Computed values

Task: estimate the r2SCAN result for rhombohedral Zn3HgMg3S7 (R3m, rhombohedral).
Answer: volume 21.7 Å³ per atom

Q: What does rev-vdW-DF2 give for B20 chromium monogermanide (uniaxial strain ε = -1.5% along [111])?
A: The density of states within about 0.2 eV of the Fermi level is 1.012 states/eV per atom, the spin polarisation near the Fermi level is 24.64 % and the largest spin moment on one atom is 0.712 μB.

Task: estimate the r²SCAN+D4 result for triclinic C12H14N4O6Zn (P-1, triclinic).
Answer: calculated smallest direct gap 2.798 eV

Q: What does r2SCAN give for trigonal CdHg2SeTe2 (P3m1, trigonal)?
A: The bulk modulus is 43 GPa.